DFT results

According to r2SCAN+rVV10, the ligand transfer F* + Si(CH3)3(OCH3) → OCH3* + SiF(CH3)3, which hands OCH3 to a top Li atom (originally bonded to 5 F) on LiF(100) (1.18 nm² cell) has a O-Li distance at the transition state (a bond that the reaction forms) of 1.88 Å, a Si-F distance at the transition state (a bond that the reaction forms) of 1.70 Å, a Si-O distance at the transition state (a bond that the reaction breaks) of 2.69 Å, a F-Li distance at the transition state (a bond that the reaction breaks) of 2.16 Å and a lower bound on the transition state's imaginary frequency of 62 cm-1.